Q: What does r2SCAN meta-GGA give for MnP-type NiSi with Cu substituted on Si sites at the (110) twin boundary (substitutional at a Si site 3.3 Å from the GB plane, one solute per 0.68 nm²) (remark: not checked against measurements)?
A: The segregation energy E$_{seg}$ (zero: solute substituting in bulk NiSi, negative: bound) is -0.05 eV.